{"compound": "orthorhombic FeCuNi3", "space_group": "Imm2", "method": "PBEsol", "formation energy from the elements [eV atom⁻¹]": -0.01}
{"compound": "orthorhombic Mg2Sc2Pd3Pt9", "space_group": "Fmm2", "method": "optB88-vdW", "remark": "doubtful: it includes the strain energy of another functional's geometry", "formation energy from the elements [eV atom⁻¹]": -0.83}
{"compound": "orthorhombic La4GePTe2", "space_group": "Imma", "system": "ordered Imma structure with 62% unlike-atom pairs", "method": "r²SCAN", "formation energy from the elements [eV atom⁻¹]": -1.68}
{"compound": "trigonal Zr2Au4Cd3", "space_group": "P-3m1", "method": "LDA", "remark": "doubtful: it includes the strain energy of another functional's geometry", "formation energy from the elements [eV atom⁻¹]": -0.41}
{"compound": "rhombohedral CdGaSbS", "space_group": "R3m", "method": "r²SCAN", "formation energy from the elements [eV atom⁻¹]": -0.50}
{"compound": "tetragonal HfZr2In", "space_group": "P4/mmm", "method": "SCAN", "formation energy from the elements [eV atom⁻¹]": -0.32}
{"compound": "CuGa2PS2", "space_group": "I-4m2", "method": "TM", "formation energy from the elements [eV atom⁻¹]": -0.48}
{"compound": "Sr2Pd3AgBi4", "space_group": "P-4m2", "method": "HSE06", "remark": "doubtful: it includes the strain energy of another functional's geometry", "formation energy from the elements [eV atom⁻¹]": -0.65}
{"compound": "Pd2Se3", "space_group": "R-3m", "method": "PET-OMat-S (machine-learned potential)", "remark": "doubtful: it includes the strain energy of another functional's geometry", "formation energy from the elements [eV atom⁻¹]": -0.25}
{"compound": "PdCoNi2Ge2", "space_group": "P-6m2", "method": "HSE06", "formation energy from the elements [eV atom⁻¹]": -0.10}
{"compound": "rhombohedral InGa6Sb7", "space_group": "R3", "method": "PBEsol", "formation energy from the elements [eV atom⁻¹]": -0.11}
{"compound": "orthorhombic CoPtNiSi3", "space_group": "Pmm2", "method": "PET-OMat-S (machine-learned potential)", "remark": "doubtful: it relaxed to a cell whose proportions differ from the given one's by over 8%", "formation energy from the elements [eV atom⁻¹]": -0.35}